Experiment gives unstrained MgSiO3 (clinoenstatite) a refractive index of 1.654 (at 589 nm, single value for biaxial crystal).
Task: estimate the TASK result for magnesium metasilicate ilmenite (biaxial ε∥ = +1.5%, (112̄0) plane).
Answer: onset of strong absorption (10 per μm) 9.336 eV, reflectance at 589 nm 5.425 %, refractive index at 589 nm 1.607, extinction coefficient at 589 nm 0.000, refractive index at 193 nm 1.704 and extinction coefficient at 193 nm 0.000